Computed values

Crystal	Symmetry	Case	Method	Result
tetragonal intermetallic LuCoGa₅	No. 123	+1.6% strain along the [110] axis, no transverse cell relaxation	r2SCAN meta-GGA	density of states within about 0.2 eV of the Fermi energy 0.263 states/eV per atom; E_strained − E_unstrained 2.222 meV per atom; applied uniaxial stress (σ > 0 for tension) 2.671 GPa
monoclinic intermetallic Ta₂Pd₃Au₄	No. 12	-	HISS+SOC	density of states within about 0.2 eV of the Fermi energy 0.296 states/eV per atom
MgNi6Ga	P4/mmm	-	HSE06 hybrid DFT	density of states within about 0.2 eV of the Fermi energy 0.246 states/eV per atom; spin polarization near the Fermi level -38.58 %; shear modulus (VRH average) 67.65 GPa; isotropic Young's modulus in the Voigt–Reuss–Hill (VRH) scheme 176.8 GPa; C11 191.5 GPa; C12 132.4 GPa
HfTi5Sn4	P4/m	-	DFT-LDA	density of states within about 0.2 eV of the Fermi energy 0.964 states/eV per atom
rhombohedral intermetallic CaCoPd₂Ga₄	No. 166	-	DFT (PBEsol)	density of states within about 0.2 eV of the Fermi energy 0.489 states/eV per atom; spin polarization near the Fermi level -11.96 %; largest atomic spin magnetic moment 0.461 μB
rhombohedral intermetallic Ag₂Au₅	No. 166	-	DFT-LDA	density of states within about 0.2 eV of the Fermi energy 0.281 states/eV per atom
rhombohedral intermetallic Ta₂V₃Rh	No. 166	-	r²SCAN+D3(BJ)-ATM	density of states within about 0.2 eV of the Fermi energy 1.032 states/eV per atom
cubic niobium(II) oxide	No. 221	-	DFT-LDA	density of states within about 0.2 eV of the Fermi energy 0.371 states/eV per atom